Calculated properties

DFT (r2SCAN) run on Ga19B5N24 [P1], no spin finished: computed band gap = 2.5 eV
DFT (r2SCAN) run on Ba5Sn2O9 [C2, monoclinic] finished: computed band gap = 3.4 eV
DFT (r2SCAN) run on Ti3WC4 [P6_3/mmc, hexagonal] finished: computed band gap = 0.0 eV
hybrid DFT (HSE06) run on ordered ZnTe0.75Se0.25 [P-43m, cubic] finished: computed band gap = 2.1 eV
r2SCAN+rVV10 run on cubic magnesium stannide finished: computed band gap = 0.2 eV; vs experimental value: band gap = 0.36 eV (indirect)
hybrid DFT (HSE06) run on LiSrBiMoO6 [Pna2_1, orthorhombic] finished: computed band gap = 4.1 eV
r2SCAN+rVV10 run on Cu2Te3I2 [R-3m, rhombohedral] (remark: without spin-orbit coupling) finished: computed band gap = 0.3 eV
hybrid DFT (HSE06) run on Ce4FeCo3Si4 [P-42m, tetragonal] finished: computed band gap = 0.0 eV
hybrid DFT (HSE06) run on MnSi2O6 [C2/c] finished: computed band gap = 3.3 eV
DD-RSH-CAM with spin-orbit coupling run on BaCaNI [R3m] finished: computed band gap = 3.2 eV
hybrid DFT (HSE06) run on Zn8Be4Sn5Si7N24 [P1, triclinic] finished: computed band gap = 3.5 eV
DFT (r2SCAN) run on TlV4Se6S2 [Cm] finished: computed band gap = 0.0 eV
GW (G₀W₀@r2SCAN) run on Cs3Li2MgPSeS [P4/nmm, tetragonal], start: r²SCAN finished: computed band gap = 2.7 eV
hybrid DFT (HSE06) run on Nb2O5 (niobia) [P2_12_12, orthorhombic] finished: computed band gap = 3.3 eV; vs experimental value: Nb2O5 (phase not stated): band gap = 3.4 eV (n-type)
evGW0 run on MgCdZn2Te4 [I-42m, tetragonal] finished: computed band gap = 2.7 eV
DFT (r2SCAN) run on YGa2Al [P-3m1] finished: computed band gap = 0.0 eV